Calculated properties

At the r²SCAN+rVV10 level, a (001)-oriented surface of tetragonal As3 In4 Te1 (I-42m) (a half-occupied layer of As termination above 2 In) shows a shift of the outer As atoms toward the vacuum, relative to the slab midplane of -0.25 Å. According to r²SCAN, the (110) surface of SrRuO3 (C2221) (ending in Sr over O) has a shift of the outer Sr atoms toward the vacuum, relative to the slab midplane of -0.33 Å. At the r²SCAN level, a (100)-oriented surface of half-Heusler ZrNiBi (Ni termination above ZrBi and, on the other side, ZrBi termination above Ni) shows a mean E_surf of 1.16 J m-2 and an azimuthally averaged mean surface stress (tensile > 0) of 0.6 N/m. According to r²SCAN+U, a (10-10)-oriented surface of trigonal Ba1 Ca1 Fe4 O8 (P-31m) (Fe2O3 termination above Fe2O3, from the bulk band edges) has an electron affinity χ of 3.8 eV. According to r²SCAN+rVV10, a (1-10)-oriented surface of triclinic C7H12Li2O11S (P-1) (O termination above H) has an isotropic surface stress f (tensile positive) of 0.1 N/m. According to r²SCAN, a (10-11)-oriented surface of hexagonal C2 Si1 Ta3 (P63/mmc) (Si (out of SiC) termination above Ta (out of 3 Ta), Ta, C (out of SiC), Ta, C, SiC and 3 Ta) has a work function of 3.9 eV. According to r²SCAN+U, the (10-1) surface of NaMnF4 (P21/c) (ending in F over F and NaMn) has a shift of the outer F atoms toward the vacuum, relative to the slab midplane of -0.01 Å. According to r²SCAN with HSE06 band edges, C on O's site in Sr2GeO4 (Fddd) (remark: further charges may be stable) has an ε(4+/3+) − Ev of 1.26 eV, an Ec − ε(4+/3+) of 3.97 eV, an ε(3+/2+) − Ev of 1.70 eV, an Ec − ε(3+/2+) of 3.54 eV, an ε(2+/+) − Ev of 2.53 eV and an Ec − ε(2+/+) of 2.70 eV. According to r²SCAN with HSE06 band edges, a Mg substitutional on Ho in orthorhombic Cu1 Ho1 S2 (Pnma) (Δμ at the growth limit of lowest defect ΔHf) (remark: further charges may be stable) has a formation energy at the VBM for charge state +1 of 1.87 eV and a formation energy at the VBM for charge state -1 of 1.29 eV. According to r²SCAN, a neutral Ge vacancy in tetragonal Ba1 Ge2 Rh2 (I4/mmm) (Ge-rich) has a formation energy of the unrelaxed defect of 2.98 eV and a variation of the total magnetic moment of 0.0 μ_B. According to HSE, a (010)-oriented surface of monoclinic scandium(III) oxide (Sc2O3 termination above Sc2O3, from the bulk band edges) has an electron affinity χ of 0.8 eV. According to r²SCAN, one chromium and one iron atom with their lattice sites swapped in tetragonal As1 Cr1 Fe1 O3 Sr2 (P4/nmm) (charge: 0) has a close anti-site pair energy of 1.79 eV. At the r²SCAN with HSE06 band edges level, a H interstitial in alpha-BaZn2As2 (Pnma) (Δμ at the growth limit of lowest defect ΔHf) shows a formation energy at the VBM for charge state +1 of 1.46 eV and a formation energy at the VBM for charge state -1 of 1.94 eV. At the r²SCAN level, a (111)-oriented surface of cubic Cr1 Ge1 Ru2 (Fm-3m) (a half-occupied layer of Ru termination above Cr, from the bulk band edges) shows an electron affinity χ of 3.7 eV. According to HSE, a random alloy of Al1.5Rh0.5O3 (R-3c) has a calculated VBM–CBM gap of 3.8 eV. At the r²SCAN level, a C substitutional on N complexed with a P substitutional on Si in beta-trisilicon tetranitride shows a ΔE relative to the closest pair (lowest found, q = 0, d = 3.11 Å) of 1.06 eV, a ΔE relative to the closest pair (lowest found, q = 0, d = 3.3 Å) of 1.01 eV, a ΔE relative to the closest pair (lowest found, q = 0, d = 3.38 Å) of 0.99 eV and a ΔE relative to the closest pair (lowest found, q = 0, d = 3.58 Å) of 1.02 eV.